Simulation summary

With constrained RPA (on r²SCAN's bands without spin), we obtain for FeLi2SiO4 [I212121] (bands: r2scan) a cRPA Hubbard U for the frontier d bands of 5.7 eV, a cRPA Hund's coupling J for the frontier d bands of 0.52 eV, a cRPA U/W ratio of the frontier d bands of 2.80 and an energy needed to transfer an electron from one ion to another, normalized by its orbitals' broadening from hopping of 17.08.
Calculations on Co3HfB [Pm-3m] with r2SCAN meta-GGA yield a bulk modulus of 205 GPa.